First-principles data

Na2B2Se7 (C2/c) | DFT-r2SCAN | K_0 21 GPa
M-type lutetium tantalate (#15), interstitial O | the study of a defect (r²SCAN, against HSE06's band edges) | defect formation energy (DFE) with E_F at the center of the band gap, under defect-favoring growth conditions 2.47 eV | interstitial formation energy at mid-gap (elemental reference) 1.37 eV
ordered Cd0.75Zn0.25Te (#121) | HSE06 with spin-orbit coupling | coefficient of the k-linear term in the conduction-band-edge spin splitting calculated with HSE06 0.01 eV Å | Rashba contribution to the spin texture at the conduction band edge (HSE06) 0.00 % | ΔE_valley (VBM, HSE06) 0.000 meV | HSE06 lowest direct band gap minus fundamental band gap, both including spin–orbit coupling 0.00 eV
Rb2Ca(CO3)2 (#166) | the study of doping limits (r²SCAN+rVV10, against HSE06's band edges) | depth of the n-type pinning level below the bottom of the conduction band 2.17 eV | p-type doping limit relative to the valence band maximum 0.08 eV
Ag2CuPO4 (#1) | DFT-r2SCAN | magnetization M 0.00 μ_B/atom
CuAg3In (#62) | DFT-r2SCAN | mass density 9.74 g/cc | formation energy with respect to competing phases 89 meV/atom | cohesive energy E_c 2.94 eV per atom | density of states at the Fermi level 0.30 per eV per atom
(015)-oriented HfNb2B4 surface (#71) | DFT-r2SCAN | electron work function 4.42 eV
Hf4PtAg (#123) | r²SCAN+rVV10 | V/N 19.7 Å³/atom
IrIn3 (#136) | r²SCAN+rVV10 | ΔH_f -0.25 eV per atom
LaCoB5O10 (#14) | r²SCAN+U | ΔH_f -2.77 eV per atom
ThCr2Si2-type SrPd2Sb2 | r²SCAN+rVV10 | magnetization M 0.00 μ_B/atom
LiSr2Nb3O10 (I-4m2) | DFT-r2SCAN | K_0 86 GPa